According to r2SCAN + transition-state theory, H interstitial in 1:1:2 (In:Ga:Zn) amorphous In-Ga-Zn oxide (realization no. 4 of the 162-atom cell) (remark: a learned potential made the glass; the activation energy is too high, to judge by measurements) has an activation energy of the defect's diffusivity at charge +1, 100 to 400 °C of 1.38 eV and a log10 of the diffusion prefactor in cm²/s (charge +1, 100 to 400 °C) of -1.6.
According to rev-vdW-DF2, the reaction Ir(EtCp)(CO)2* + O* → Ir(CO)2* + cyclo[C(CH2CH3)(O)CHCHCHCH]* on Ir(111) (remark: the saddle is only one stage's, and another may be higher; a lower path, on which other bonds change too, may exist; a much lower path may exist; DFT didn't follow the whole path) has an iridium-carbon distance in the activated complex (bond being broken) of 2.38 angstrom, a C–O distance in the transition state, forming bond of 1.99 angstrom, a magnitude of the imaginary vibrational wavenumber at the saddle point, slab kept rigid of 256 cm⁻¹, a net charge on the adsorbate at the saddle point (Bader partitioning) of -0.83 e and a zero-point vibrational energy correction to the forward reaction barrier of -0.04 eV.
According to CCSD(T)//ωB97X-D3(BJ), the gas-phase dissociation TaF3(OH) → TaF3 + OH (remark: not checked against measurements) has a bond dissociation energy D_0 of 4.64 eV.
At the scalar-relativistic Hartree-Fock level, an isolated neutral Sc–Sn atom pair (most stable electronic state found within the spin-unrestricted approach) (remark: unlike r2SCAN's) shows a net unpaired electron count at an internuclear distance of 0.25 Å of 3, a net unpaired electron count at an internuclear distance of 1.2 Å of 5, a net unpaired electron count at an internuclear distance of 2 Å of 3, a net unpaired electron count at an internuclear distance of 2.2 Å of 3 and a net unpaired electron count at an internuclear distance of 2.4 Å of 3.
At the HSE06 hybrid DFT level, oxygen vacancy with 2 incorporated fluorine atoms near the interface of monoclinic HfO2(001) on amorphous SiO2 (0.2 Å from interface 1 in m-HfO2) (remark: one site in one model; this method missed its lab check) shows a Fermi contact coupling of 29Si at the atom carrying the most spin, charge state -1 of -1285.8 MHz.
At the r2SCAN + Boltzmann transport with a constant mean free path level, hexagonal Mg3Pd (#194) (r2SCAN-relaxed structure) (remark: this method missed its lab check; the bands' parts of the mean Hall coefficient nearly cancel, so unequal scattering could change even its sign) shows an apparent charge-carrier density from the modulus of the mean Hall constant at 295 K of 84.0 ×10²² cm⁻³ and a Hall-effect mobility at 295 K per nm of carrier mean free path of 0.0763 cm² V⁻¹ s⁻¹.
At the r2SCAN with a full core hole level, an O atom (neighbours Ga at 1.87 Å (which has 4 O), Ga at 1.91 Å (5 O), Zn at 2.15 Å (4 O), Zn at 2.24 Å (3 O); 3.17 Å from the defect) at an O vacancy (charge 0; the missing O was bonded to 1 Ga and 3 Zn; nearest metals Ga at 1.6 Å, Zn at 1.8 Å, Zn at 1.8 Å, Zn at 3.1 Å and Ga at 3.4 Å) in amorphous InGaZnO4 quenched at 3 K/ps (broadening of 1 eV, energy axis shifted so the ZnO peak matches experiment) (remark: such values missed their lab check; a learned potential made the glass) shows a rising-edge energy at 0.25 Mb in the O K-edge absorption spectrum of 533.02 eV, an O K-edge absorption centroid position in the 528–548 eV window of 538.34 eV, a 1st peak energy in O K-XANES (of 3 peaks) of 535.2 eV, an O K-edge absorption peak energy (2nd of 3 peaks) of 537.6 eV and an E_peak (O K-edge absorption, peak 3 of 3) of 544.0 eV.
According to r2SCAN+rVV10 on rescaled rev-vdW-DF2 geometries, a single substitutional Ir impurity in the surface plane of Cu(111) (remark: the same calculation in rev-vdW-DF2 missed its lab check on pure metals) has a substitution energy E_sub (Ir on the Cu site, elemental solid reference states) of 0.44 eV and a segregation energy relative to the equivalent site 4.1 Å below the surface (negative if this site is favored) of 0.27 eV.
According to r2SCAN+rVV10, an Mo(110) substrate with a pseudomorphic Rh coating (2 ML) has a work function (WF) of 5.06 eV, a min. distance, first deposited layer to substrate molybdenum atoms of 2.64 angstrom, a Bader atomic charge averaged over the first layer of -0.27 e, an abs(m_s) per atom in the topmost layer, Hirshfeld partitioning of 1.16 μ_B and a top-layer ε_d relative to E_F of -1.75 eV.
At the transition-state theory on rev-vdW-DF2//r2SCAN+rVV10 (no better than guessing on published processes) level, the initial uptake of bis(cyclopentadienyl)dihydridomolybdenum with no inhibitor on Si(100)-(2×1), with one H on each dimer atom versus amorphous SiO2 with 4.1 OH per nm² (precursor at 10 Pa) (remark: this method missed its lab check on sticking probabilities; first steps on ideal surfaces, not a film's selectivity; one patch of a glass that a learned potential made; the limits are for a further step that takes 1 s or no time; the slab has a lower form; this approach missed its lab check on selectivity; uptake on H-terminated Si is rough; uptake on SiO2 may be too high) shows a lower bound on log10 of the uptake rate on hydrogen-terminated silicon relative to SiO2 at 150 °C of -11.8, a lower bound on log10 of the uptake rate on hydrogen-terminated silicon relative to SiO2 at 250 °C of -9.5, an upper limit of log10 selectivity (ratio of uptake rates) for H-terminated Si over SiO2 at 150 °C of -8.8 and an upper limit of log10 selectivity (ratio of uptake rates) for H-terminated Si over SiO2 at 250 °C of -7.1.
According to binary-encounter-Bethe (BEB) theory on Hartree-Fock orbitals with an ωB97M-V threshold, gaseous Zn(NCO)2 (name: bis(isocyanato)zinc) (remark: not checked against measurements) has a 12 eV total electron ionisation (EI) cross-section of 0.156 Å², a 15 eV total electron ionisation (EI) cross-section of 0.948 Å², a 20 eV total electron ionisation (EI) cross-section of 2.50 Å², a 30 eV total electron ionisation (EI) cross-section of 5.68 Å², a 50 eV total electron ionisation (EI) cross-section of 8.94 Å² and a 70 eV total electron ionisation (EI) cross-section of 10.2 Å².
At the PBEsol on r2SCAN geometries level, the inversion boundary (IDB* model) with (10-10) boundary plane in hexagonal beryllia (#186) (normal strain of +3% across the plane (positive = tensile), σ_⊥ held at the resulting value and its work included) (remark: not checked against measurements) shows a planar fault energy of 187 mJ/m².
According to rev-vdW-DF2, BH2N(C(CH3)(NCH3))(CH3) on Ru(10-11) (remark: this method missed its lab check on binding energies) has a harmonic-oscillator adsorption free energy at 10 Pa, 200 °C of -2.26 eV, a harmonic-oscillator adsorption free energy at 10 Pa, 300 °C of -1.93 eV and a harmonic-oscillator adsorption free energy at 10 Pa, 400 °C of -1.60 eV.
According to HSE06 ΔSCF on r2SCAN+rVV10 geometries, a surface Si atom (bonded to 3 O, and to F of the adsorbate; 1.8 Å below the adsorbate-free surface's top heavy atom) beside reacted ClF3 (split into ClF2HO (with OH from the slab, with no bond to the surface) and F (on Si)) on (101) surface of α-cristobalite SiO2 with a single-silanol density of 4.9 nm⁻² (adsorbed at an areal density of 0.61/nm²) (remark: its lab check passed, but had no case like this; other products may be lower) has a Si 2p3/2 core-electron binding energy (CEBE) from the adsorbate-free substrate's vacuum level on a scale anchored to one measured line of 109.17 eV and a Si 2p3/2 binding energy shift relative to the substrate peak of 0.48 eV.
At the r2SCAN+rVV10 level, polar orthorhombic (Pca21) HfO2 with Dy on 18.8% of the cation sites and compensating vacancies on 4.69% of the O sites (stress-free, one quasi-random Hf26Dy6O61 cell) (remark: the polar phase is strongly distorted) shows a density ρ of 10.043 g/cm3 and an effective polar phonon frequency of 268 cm⁻¹.
At the r2SCAN+rVV10 level, Hf0.5Zr0.5O2 in the tetragonal P42/nmc structure with La replacing 6.25% of the cations, charge-balanced by vacancies on 1.56% of the O sites (0% biaxial strain relative to the polar phase's (111) plane, lowest-energy orientation for this phase, one Hf15Zr15La2O63 SQS cell) (remark: the tetragonal cell is distorted, and is tetragonal only on average) shows a cell volume normalised by the number of cation sites of 34.13 Å3 and a mean in-plane stress (tensile positive) of 1.1 GPa.